Simulation summary

AuCu$_{5}$Sn$_{4}$Bi$_{2}$ intermetallic (P3m1), Ag substitutional on Bi (next to 6 Cu), 1 out of 6 by HSE06 -> substitution energy 0.37 eV
C54 RuAl$_{2}$, C substitutional on Al, 1 out of 32 by PET-OMat-S (machine-learned potential) -> substitution energy 3.88 eV